Simulation summary

compound & system & functional & remark & carbon 1s ionisation energy referred to the adsorbate-free surface's vacuum level after calibration against a single measured line [eV] \\
\hline
α-cristobalite SiO$_{2}$(101) surface with 4.9 single silanol groups per nm² & C atom (in C7H12HfN; bonded to 3 H and N; C-N 1.46 Å) of the adsorbed product of the step O-Hf(C5H5)(NMe2)2* + H2 → O-HfH(C5H5)(NMe2)* + HNMe2 (earlier: HfCp(NMe2)3 binds at O-H and loses NMe2 as HNMe2), surface concentration Γ = 0.61 nm⁻² & HSE06 ΔSCF on r2SCAN+rVV10 geometries & its lab check passed, but had no case like this; the product may have lower forms & 291.43 \\